First-principles data

compound & space group & system & theory & remark & core-level Hf 4f binding-energy shift (relative to the perfect crystal) [eV] & initial-state part of the Hf 4f shift (relative to the perfect crystal) [eV] & final-state (screening) part of the Hf 4f shift (relative to the perfect crystal) [eV] \\
\hline
monoclinic ordered Hf$_{0.5}$Zr$_{0.5}$O$_2$ & Pc & Zr vacancy neighboring F substituting for O, polar orthorhombic phase, Hf and Zr in alternate (001) planes, charge -3, on the O site with 2 Zr at 2.04 to 2.16 Å and 1 Hf at 2.13 Å, atom: Hf with 6 O at 2.02 to 2.26 Å and 1 F at 2.11 Å, 2.1 Å from the defect & r2SCAN ΔSCF & such values missed their lab check, which had only other elements; the frozen core may make Hf's shifts 10 to 20% too large & -0.14 & -0.18 & 0.04 \\